With PBEsol on HSE06 geometries, we obtain for the Te_Si–C_Si center in diamond cubic Si (charge +1, spin 1/2, about C3v symmetry, nucleus: Si with 4 Si at 2.35 to 2.36 Å, 8.29 Å from the atom with the most spin, mean of 3 alike) (remark: sensitive to the k-mesh; the isotropic part lacks core polarization) a ²⁹Si Fermi contact term of -4.05 MHz and an axial component b of the ²⁹Si hyperfine tensor (A∥ = a + 2b) of 0.25 MHz. With HSE, we obtain for the Fᵢ–Si_C center in 4H-SiC (4H polytype, charge 0, spin 1/2, on the hexagonal site of C, about Cs symmetry, nucleus: Si with 3 C at 1.84 to 1.91 Å, 1 F at 2.07 Å and 1 Si at 2.22 Å, 2.22 Å from the atom with the most spin) (remark: this charge is never the stable one; the isotropic part lacks core polarization) a ²⁹Si Fermi contact term of -46.7 MHz and an axial component b of the ²⁹Si hyperfine tensor (A∥ = a + 2b) of -14.3 MHz.